According to PET-OMat-S (machine-learned potential), Pd_Ir (site 3 of 3) in W2Ru3Ir3 in No. 6 (1-in-12 replacement) has a substitution energy of 0.78 eV.
At the DFT (PBEsol) level, Ti_In in ordered InP0.25As0.5Sb0.25 in No. 121 (1-in-16 replacement) shows a substitution energy of 0.34 eV.
At the DFT (r2SCAN) level, Bi_Si (5-fold site) in BaPdSi3 in No. 107 (1-in-15 replacement) shows a substitution energy of 0.23 eV.
At the N12 level, B_C in KC in No. 142 (1-in-16 replacement) (remark: doubtful: it includes the strain energy of another functional's geometry) shows a substitution energy of 2.56 eV.